Relaxed structures from a DFT study of these cases:
- B on Si's site with added H near the interface of SiO2 on Si(001) (model 3)
- B on Si's site near the interface of SiO2 on Si(001) (model 3)

They can include metastable forms and reference structures, such as a clean host or a free molecule. Learned potentials proposed many of the starting structures, and made any amorphous part.

A periodic cell (BH7O69Si132, charge -2), relaxed in HSE06:
209
Lattice="10.8886 0 0 0 10.8886 0 0.5359 0.1607 30.0152" pbc="T T T"
O 2.822 8.213 0.175
O 8.305 2.735 0.274
Si 4.4 4.102 0.633
Si 1.68 7.115 0.639
Si 1.289 1.286 0.704
Si 3.941 9.334 0.651
Si 7.249 1.577 0.793
Si 7.458 7.403 0.803
Si 9.165 9.106 0.765
Si 9.417 3.79 0.89
Si 2.834 5.423 1.861
Si 2.822 0.052 1.983
Si 8.308 5.542 2.006
Si 0.099 8.216 1.996
Si 5.578 8.234 1.967
Si 5.659 2.774 2.068
Si 8.307 10.861 2.101
Si 0.039 2.608 2.183
Si 4.205 1.411 3.347
Si 1.475 4.108 3.318
Si 4.211 6.793 3.278
Si 6.949 4.193 3.412
Si 9.7 6.82 3.402
Si 1.442 9.6 3.364
Si 6.834 9.604 3.418
Si 9.613 1.29 3.537
Si 2.837 8.188 4.645
Si 2.837 2.778 4.702
Si 0.153 5.46 4.741
Si 5.536 5.508 4.739
Si 8.263 8.21 4.701
Si 5.519 0.078 4.773
Si 8.271 2.775 4.762
Si 0.127 10.881 4.832
Si 1.474 1.428 6.097
Si 6.888 1.443 6.116
Si 4.177 4.145 6.085
Si 9.655 4.12 6.099
Si 1.494 6.858 6.069
Si 6.902 6.876 6.086
Si 9.602 9.544 6.122
Si 4.152 9.563 6.066
Si 2.812 0.05 7.433
Si 8.272 5.498 7.416
Si 5.531 8.241 7.443
Si 10.989 8.194 7.435
Si 8.257 0.068 7.457
Si 5.534 2.806 7.455
Si 10.997 2.771 7.471
Si 2.832 5.514 7.455
Si 4.159 1.439 8.773
Si 9.611 1.428 8.834
Si 1.463 4.151 8.811
Si 6.909 4.169 8.798
Si 9.623 6.847 8.785
Si 4.18 6.887 8.826
Si 1.434 9.591 8.787
Si 6.871 9.62 8.81
Si 5.502 0.123 10.148
Si 8.247 8.222 10.11
Si 10.98 0.054 10.168
Si 2.835 2.797 10.159
Si 8.246 2.816 10.182
Si 5.562 5.528 10.165
Si 10.973 5.499 10.152
Si 2.792 8.262 10.166
Si 1.468 1.435 11.504
Si 6.817 1.503 11.528
Si 4.206 4.165 11.518
Si 9.621 4.174 11.546
Si 1.433 6.866 11.504
Si 6.91 6.902 11.528
Si 9.58 9.57 11.478
Si 4.133 9.677 11.508
Si 11.008 2.788 12.845
Si 2.844 5.534 12.835
Si 10.896 8.173 12.843
Si 5.515 8.318 12.798
Si 8.166 10.947 12.751
Si 2.801 0.132 12.941
Si 8.268 5.55 12.919
Si 5.523 2.881 12.994
Si 9.515 1.42 14.035
Si 4.197 6.96 14.149
Si 1.369 9.549 14.124
Si 1.494 4.168 14.187
Si 6.846 9.653 14.193
Si 9.577 6.902 14.349
Si 4.138 1.523 14.38
Si 6.9 4.293 14.361
Si 10.779 10.847 15.366
Si 8.398 2.848 15.511
Si 2.757 8.261 15.48
Si 5.541 0.122 15.64
Si 10.986 5.41 15.564
Si 5.733 5.987 15.635
Si 8.051 8.244 15.629
Si 2.977 3.121 15.737
O 0.899 1.019 16.09
Si 4.2 4.787 16.837
Si 1.693 6.622 16.807
B 6.78 7.266 16.837
Si 9.265 9.805 16.85
Si 7.246 1.31 16.852
Si 4.07 9.606 16.857
Si 9.903 3.891 16.995
Si 0.648 2.208 17.183
O 2.195 2.765 17.172
O 8.303 0.155 17.371
O 2.941 5.714 17.376
H 7.464 6.519 17.48
H 3.196 10.486 17.689
O 4.99 4.159 18.128
O 0.931 7.257 18.106
Si 5.607 8.355 18.088
O 6.74 2.172 18.156
O 9.887 9.07 18.194
O 11.193 1.335 18.532
Si 6.265 3.538 18.886
Si 10.515 7.753 18.9
O 9.41 6.585 19.047
O 6.163 9.657 19.037
O 7.438 4.63 19.111
O 4.986 7.368 19.291
Si 8.769 5.284 19.794
Si 10.923 1.263 20.096
H 9.777 4.283 20.11
O 5.755 3.108 20.356
O 11.062 8.186 20.376
O 9.34 1.182 20.486
Si 5.766 10.257 20.482
O 4.763 0.648 20.557
O 0.716 10.801 20.71
O 0.655 2.581 20.762
Si 4.787 7.51 20.878
O 3.25 2.701 21.104
Si 4.755 2.152 21.162
O 8.291 5.899 21.246
O 7.086 10.804 21.225
O 3.266 7.106 21.299
O 5.067 9.05 21.321
Si 10.963 9.461 21.344
O 1.753 4.872 21.383
Si 8.602 0.235 21.569
Si 1.824 3.255 21.612
O 5.781 6.548 21.714
O 9.399 9.725 21.666
Si 2.499 6.034 22.212
Si 7.128 5.932 22.333
O 5.295 2.242 22.703
O 0.801 9.164 22.759
O 6.864 4.428 22.881
O 8.665 0.962 23.013
O 1.524 2.841 23.146
O 3.604 5.256 23.111
O 1.488 6.72 23.272
O 7.575 6.869 23.595
Si 6.098 3.257 23.67
H 1.862 3.375 23.867
Si 0.697 7.995 23.857
O 10.058 7.582 24.147
Si 8.114 1.127 24.503
O 7.12 2.391 24.575
O 5.099 3.96 24.737
Si 3.91 5.03 24.659
Si 8.647 7.137 24.762
O 7.327 10.665 24.956
O 2.583 4.356 25.32
O 4.25 6.444 25.347
O 1.331 8.501 25.251
O 9.38 1.431 25.472
O 8.836 5.736 25.57
O 8.121 8.298 25.788
O 5.57 8.732 25.764
H 2.811 10.492 25.768
Si 7.007 9.464 25.986
O 0.787 2.672 26.209
Si 4.636 7.58 26.425
Si 2.15 9.328 26.369
Si 10.184 2.184 26.64
Si 2.047 3.58 26.63
Si 9.04 5.13 27.045
O 3.291 8.31 26.961
O 9.384 3.541 27.051
O 3.223 2.652 27.224
O 5.425 4.128 27.443
O 1.138 9.866 27.524
O 6.972 10.148 27.466
O 5.448 6.804 27.603
O 1.687 4.702 27.722
O 10.26 5.974 27.722
O 10.375 1.09 27.825
O 5.404 1.422 27.753
O 7.686 5.367 27.886
Si 4.633 2.821 27.988
Si 6.102 5.426 28.15
Si 6.181 0.212 28.511
Si 11.079 10.699 28.543
Si 0.625 5.502 28.629
O 9.977 9.702 29.196
O 1.412 6.726 29.322
O 5.118 10.19 29.323
H 7.706 7.328 29.385
O 7.227 0.929 29.502
O 4.404 3.137 29.563
O 10.917 4.476 29.704
O 5.82 5.328 29.745
O 1.032 0.329 29.816
H 2.362 2.412 29.756

A periodic cell (BH7O69Si132, charge -1, net moment 1 μB), relaxed in HSE06:
209
Lattice="10.8886 0 0 0 10.8886 0 0.5359 0.1607 30.0152" pbc="T T T"
O 2.816 8.217 0.177
O 8.298 2.738 0.277
Si 4.395 4.101 0.631
Si 1.675 7.118 0.636
Si 3.936 9.337 0.648
Si 1.283 1.288 0.703
Si 7.244 1.579 0.793
Si 7.451 7.405 0.801
Si 9.158 9.108 0.763
Si 9.409 3.795 0.887
Si 2.829 5.426 1.858
Si 2.817 0.055 1.981
Si 8.299 5.545 2.004
Si 0.091 8.218 1.993
Si 5.572 8.238 1.965
Si 5.652 2.773 2.067
Si 8.303 10.863 2.101
Si 10.923 2.616 2.18
Si 4.199 1.413 3.345
Si 1.469 4.112 3.316
Si 4.205 6.796 3.274
Si 6.941 4.195 3.408
Si 9.693 6.823 3.397
Si 1.436 9.602 3.359
Si 6.828 9.607 3.415
Si 9.61 1.294 3.532
Si 2.83 8.19 4.639
Si 2.83 2.78 4.697
Si 0.145 5.464 4.737
Si 5.529 5.51 4.734
Si 8.257 8.212 4.696
Si 5.512 0.08 4.77
Si 8.264 2.777 4.756
Si 0.122 10.883 4.827
Si 1.469 1.429 6.091
Si 6.881 1.446 6.11
Si 4.17 4.148 6.08
Si 9.646 4.124 6.092
Si 1.487 6.862 6.063
Si 6.894 6.878 6.08
Si 9.595 9.546 6.115
Si 4.144 9.565 6.06
Si 2.806 0.052 7.428
Si 8.249 0.069 7.448
Si 5.527 2.808 7.448
Si 2.824 5.516 7.447
Si 8.262 5.501 7.412
Si 5.523 8.242 7.435
Si 10.982 8.197 7.429
Si 10.989 2.773 7.46
Si 4.154 1.44 8.768
Si 9.604 1.431 8.822
Si 1.454 4.151 8.798
Si 6.899 4.171 8.795
Si 9.616 6.85 8.779
Si 4.171 6.89 8.817
Si 1.426 9.593 8.78
Si 6.863 9.622 8.8
Si 5.497 0.123 10.141
Si 2.822 2.797 10.147
Si 10.967 5.498 10.14
Si 8.237 8.225 10.1
Si 10.973 0.06 10.157
Si 8.24 2.816 10.172
Si 5.548 5.531 10.158
Si 2.784 8.263 10.158
Si 1.461 1.436 11.497
Si 6.815 1.504 11.52
Si 4.184 4.167 11.507
Si 9.615 4.174 11.533
Si 1.424 6.863 11.491
Si 6.9 6.905 11.513
Si 9.571 9.578 11.463
Si 4.125 9.678 11.497
Si 8.16 10.946 12.75
Si 11.003 2.794 12.839
Si 2.835 5.542 12.836
Si 10.89 8.179 12.817
Si 5.507 8.319 12.784
Si 2.793 0.13 12.932
Si 8.258 5.549 12.897
Si 5.502 2.878 12.97
Si 9.537 1.403 14.035
Si 4.192 6.965 14.145
Si 1.364 9.539 14.108
Si 1.498 4.156 14.194
Si 6.835 9.649 14.183
Si 6.857 4.315 14.323
Si 9.546 6.93 14.314
Si 4.135 1.518 14.368
Si 8.282 2.794 15.448
Si 10.781 10.813 15.371
Si 11.02 5.512 15.524
Si 2.762 8.271 15.476
Si 5.521 0.105 15.63
Si 5.723 5.997 15.633
Si 8.03 8.244 15.623
Si 3.001 3.117 15.738
O 0.935 0.933 16.134
Si 10.018 3.755 16.659
Si 4.214 4.786 16.841
Si 1.728 6.649 16.834
B 6.773 7.264 16.837
Si 9.257 9.781 16.846
Si 7.214 1.261 16.862
Si 4.063 9.605 16.869
Si 0.728 2.12 17.211
O 2.234 2.73 17.185
O 8.31 0.145 17.365
O 2.944 5.699 17.387
H 7.458 6.521 17.484
H 3.192 10.485 17.702
O 5.017 4.156 18.121
O 0.952 7.263 18.126
Si 5.607 8.356 18.095
O 6.732 2.142 18.152
O 9.88 9.045 18.186
O 11.175 1.369 18.571
Si 6.289 3.524 18.874
Si 10.517 7.741 18.907
O 7.52 4.576 19.016
O 9.437 6.536 19.008
O 6.166 9.663 19.026
O 4.987 7.368 19.29
Si 8.778 5.269 19.795
H 9.81 4.258 20.008
Si 10.935 1.261 20.147
O 5.808 3.128 20.358
O 11.03 8.17 20.387
O 4.788 0.673 20.535
O 9.353 1.192 20.518
Si 5.772 10.267 20.476
O 0.721 10.779 20.704
O 0.692 2.571 20.793
Si 4.791 7.517 20.881
O 3.291 2.739 21.064
Si 4.788 2.173 21.156
O 8.289 5.842 21.235
O 7.097 10.802 21.214
O 3.276 7.102 21.302
O 5.062 9.063 21.307
O 1.76 4.873 21.41
Si 10.96 9.449 21.36
Si 8.603 0.237 21.593
Si 1.872 3.257 21.629
O 5.808 6.563 21.697
O 9.4 9.728 21.683
Si 2.515 6.036 22.234
Si 7.133 5.93 22.344
O 5.313 2.25 22.697
O 0.811 9.154 22.761
O 6.857 4.439 22.905
O 8.656 0.968 23.028
O 3.63 5.262 23.119
O 1.621 2.807 23.156
O 1.511 6.726 23.292
O 7.611 6.884 23.571
Si 6.098 3.258 23.691
H 1.892 3.36 23.891
Si 0.714 7.998 23.878
O 10.077 7.579 24.162
Si 8.112 1.127 24.524
O 7.122 2.395 24.59
Si 3.911 5.031 24.675
O 5.088 3.946 24.752
Si 8.659 7.14 24.768
O 7.32 10.666 24.962
O 2.573 4.368 25.322
O 1.346 8.522 25.26
O 4.26 6.441 25.36
O 9.383 1.426 25.482
O 8.823 5.734 25.566
O 8.125 8.302 25.784
O 5.573 8.728 25.767
H 2.83 10.504 25.798
Si 7.006 9.463 25.993
O 0.787 2.675 26.209
Si 4.641 7.58 26.439
Si 2.163 9.339 26.39
Si 10.187 2.185 26.648
Si 2.046 3.583 26.634
O 9.382 3.542 27.049
Si 9.04 5.131 27.044
O 3.296 8.309 26.975
O 3.229 2.657 27.214
O 5.433 4.131 27.447
O 1.143 9.87 27.54
O 6.972 10.147 27.471
O 5.456 6.807 27.615
O 1.69 4.697 27.733
O 10.267 5.976 27.703
O 10.381 1.095 27.835
O 5.407 1.425 27.752
O 7.693 5.371 27.896
Si 4.635 2.823 27.985
Si 6.109 5.426 28.158
Si 6.179 0.214 28.512
Si 0.623 5.507 28.625
Si 11.076 10.699 28.552
O 9.968 9.7 29.195
O 1.407 6.731 29.321
O 5.112 10.193 29.322
H 7.7 7.333 29.384
O 7.224 0.927 29.506
O 4.397 3.139 29.56
H 2.354 2.403 29.743
O 10.902 4.488 29.7
O 1.015 0.322 29.837
O 5.824 5.325 29.753

A periodic cell (H6O69Si133), relaxed in r2SCAN:
208
Lattice="10.8886 0 0 0 10.8886 0 0.5359 0.1607 30.0152" pbc="T T T"
O 2.819 8.217 0.147
O 8.315 2.733 0.242
Si 4.387 4.098 0.626
Si 1.672 7.123 0.609
Si 3.938 9.337 0.622
Si 1.285 1.281 0.684
Si 9.146 9.094 0.738
Si 7.253 1.582 0.768
Si 7.446 7.392 0.761
Si 9.428 3.79 0.855
Si 2.82 5.422 1.835
Si 5.576 8.23 1.934
Si 2.834 0.06 1.957
Si 5.666 2.775 2.048
Si 8.311 5.539 1.966
Si 0.094 8.22 1.967
Si 8.307 10.858 2.074
Si 0.047 2.615 2.16
Si 4.212 6.785 3.245
Si 4.218 1.407 3.324
Si 1.479 4.106 3.3
Si 1.449 9.598 3.331
Si 6.963 4.188 3.382
Si 9.705 6.813 3.368
Si 6.838 9.595 3.389
Si 9.623 1.282 3.504
Si 2.843 8.181 4.613
Si 5.527 0.067 4.749
Si 2.846 2.77 4.675
Si 8.281 2.764 4.732
Si 0.155 5.455 4.716
Si 5.544 5.499 4.705
Si 8.272 8.201 4.671
Si 0.137 10.874 4.802
Si 1.505 6.849 6.04
Si 4.162 9.549 6.038
Si 1.485 1.416 6.069
Si 6.902 1.43 6.088
Si 4.192 4.133 6.056
Si 9.664 4.108 6.071
Si 6.913 6.862 6.051
Si 9.616 9.531 6.092
Si 8.272 0.052 7.428
Si 5.547 2.789 7.429
Si 11.009 2.759 7.44
Si 2.846 5.5 7.424
Si 8.279 5.483 7.386
Si 5.547 8.223 7.409
Si 11.004 8.182 7.411
Si 2.823 10.924 7.405
Si 4.173 1.417 8.746
Si 9.629 1.411 8.803
Si 1.48 4.133 8.778
Si 6.923 4.15 8.773
Si 9.637 6.827 8.753
Si 4.203 6.868 8.793
Si 1.454 9.573 8.764
Si 6.889 9.595 8.776
Si 5.515 0.087 10.113
Si 2.844 2.773 10.13
Si 5.574 5.505 10.142
Si 10.993 5.481 10.119
Si 2.825 8.242 10.137
Si 8.268 8.202 10.082
Si 11.001 10.931 10.141
Si 8.262 2.794 10.155
Si 9.606 9.555 11.446
Si 1.49 1.411 11.488
Si 6.826 1.465 11.484
Si 4.21 4.137 11.491
Si 9.65 4.146 11.511
Si 1.466 6.845 11.461
Si 6.933 6.877 11.494
Si 4.157 9.652 11.497
Si 8.181 10.922 12.724
Si 11.029 2.765 12.833
Si 2.845 5.499 12.82
Si 10.968 8.184 12.792
Si 5.547 8.281 12.787
Si 2.827 0.11 12.935
Si 5.508 2.814 12.941
Si 8.296 5.522 12.874
Si 9.555 1.367 14.009
Si 4.19 6.946 14.119
Si 1.411 9.535 14.14
Si 1.526 4.113 14.197
Si 9.675 6.869 14.244
Si 6.852 9.64 14.178
Si 6.93 4.189 14.251
Si 4.146 1.492 14.392
Si 10.841 10.864 15.384
Si 8.37 2.776 15.472
Si 11.055 5.453 15.542
Si 5.678 5.765 15.516
Si 2.793 8.232 15.508
Si 8.296 8.325 15.503
Si 5.577 0.107 15.652
Si 2.969 3.064 15.79
O 0.916 1.113 16.065
Si 9.932 3.865 16.794
Si 7.256 1.282 16.893
Si 4.183 4.709 16.887
Si 1.733 6.624 16.862
Si 6.898 7.168 16.876
Si 4.093 9.618 16.854
Si 9.367 9.856 16.896
Si 0.653 2.198 17.258
O 2.181 2.782 17.259
O 8.311 0.124 17.412
O 2.979 5.707 17.419
H 3.211 10.49 17.694
O 6.768 2.168 18.178
O 5.003 4.145 18.178
O 0.954 7.24 18.153
O 9.926 9.076 18.226
Si 5.518 8.459 18.315
O 11.111 1.281 18.527
Si 6.295 3.532 18.925
Si 10.531 7.748 18.944
O 9.395 6.589 19.009
O 7.467 4.653 19.058
O 6.108 9.744 19.176
O 4.869 7.445 19.427
Si 8.734 5.341 19.841
Si 10.913 1.254 20.126
H 9.748 4.333 20.13
O 5.829 3.11 20.403
O 11.037 8.166 20.426
O 9.335 1.211 20.534
O 4.719 0.703 20.664
O 0.705 2.596 20.673
Si 5.731 10.33 20.654
O 0.704 10.788 20.722
Si 4.712 7.563 21.041
O 3.282 2.837 21.072
Si 4.756 2.23 21.225
O 8.217 5.992 21.237
O 7.071 10.879 21.338
O 1.693 4.926 21.379
O 3.186 7.187 21.423
Si 10.948 9.457 21.394
O 5.053 9.096 21.467
Si 8.61 0.274 21.648
Si 1.821 3.306 21.584
O 9.378 9.741 21.686
O 5.714 6.548 21.785
Si 2.432 6.047 22.28
Si 7.091 5.961 22.385
O 5.266 2.312 22.765
O 0.797 9.155 22.794
O 6.909 4.432 22.881
O 8.719 1.004 23.077
O 1.501 2.832 23.091
O 3.564 5.238 23.113
O 1.421 6.694 23.357
O 7.532 6.908 23.625
Si 6.12 3.302 23.725
H 1.857 3.306 23.85
Si 0.658 8.002 23.919
O 10.004 7.622 24.154
Si 8.11 1.131 24.559
O 7.125 2.409 24.615
Si 3.886 5.051 24.674
O 5.147 4.063 24.766
Si 8.614 7.15 24.799
O 7.302 10.657 24.93
O 2.584 4.305 25.296
O 4.162 6.487 25.344
O 1.289 8.508 25.306
O 9.35 1.396 25.561
O 8.81 5.729 25.564
O 5.538 8.745 25.746
O 8.092 8.296 25.831
H 2.788 10.504 25.75
Si 6.977 9.47 25.985
O 0.759 2.671 26.206
Si 4.6 7.606 26.43
Si 2.135 9.359 26.394
Si 2.028 3.571 26.625
Si 10.169 2.193 26.694
O 3.275 8.349 26.996
O 9.363 3.553 27.077
Si 9.015 5.14 27.054
O 3.191 2.638 27.236
O 5.376 4.145 27.441
O 1.137 9.917 27.548
O 6.965 10.164 27.454
O 5.425 6.819 27.591
O 5.4 1.437 27.726
O 1.68 4.735 27.678
O 10.233 5.998 27.717
O 10.383 1.141 27.91
O 7.655 5.374 27.886
Si 4.608 2.821 27.986
Si 6.07 5.438 28.145
Si 6.169 0.228 28.492
Si 0.617 5.521 28.599
Si 11.061 10.709 28.577
O 9.943 9.69 29.169
O 1.401 6.75 29.29
H 7.692 7.333 29.341
O 5.1 10.2 29.294
O 7.222 0.936 29.483
O 4.393 3.117 29.57
H 2.307 2.364 29.667
O 10.936 4.471 29.672
O 5.794 5.34 29.744
O 0.988 0.274 29.896
